TiBeB (P6_3/mmc, hexagonal) / isotropic Eliashberg theory in PBEsol / T_c (isotropic Migdal–Eliashberg) 0.0 K
Ca2C (C2/m, monoclinic) / isotropic Eliashberg theory in PBEsol / T_c (isotropic Migdal–Eliashberg) 0.0 K
Cu3Au-type Mg3In / isotropic Eliashberg theory in PBEsol / T_c (isotropic Migdal–Eliashberg) 0.1 K [experimental value: superconducting temperature = 2.2 K (AuCu3 type)]
Ti2Al3 (Fdd2, orthorhombic) / isotropic Eliashberg theory in PBEsol / T_c (isotropic Migdal–Eliashberg) 0.0 K
Zr6TcTe2 (P-62m, hexagonal) / isotropic Eliashberg theory in PBEsol / T_c (isotropic Migdal–Eliashberg) 6.2 K
Sc2RuZn3 (R-3m, rhombohedral) / isotropic Eliashberg theory in PBEsol / T_c (isotropic Migdal–Eliashberg) 0.3 K
NaSrRh4B4 (F222) / isotropic Eliashberg theory in r2SCAN / T_c (isotropic Migdal–Eliashberg) 0.0 K
SrAg2 (Imma, orthorhombic) / isotropic Eliashberg theory in PBEsol / T_c (isotropic Migdal–Eliashberg) 0.0 K
SrAgAu4 (F-43m) / isotropic Eliashberg theory in PBEsol / T_c (isotropic Migdal–Eliashberg) 0.0 K
Na3Mg (Pm-3m, cubic) / isotropic Eliashberg theory in PBEsol / T_c (isotropic Migdal–Eliashberg) 0.0 K
beta′-AgZn (Pm-3m) / isotropic Eliashberg theory in r2SCAN / T_c (isotropic Migdal–Eliashberg) 0.1 K
Li2AuIn (F-43m, cubic) / isotropic Eliashberg theory in PBEsol / T_c (isotropic Migdal–Eliashberg) 0.3 K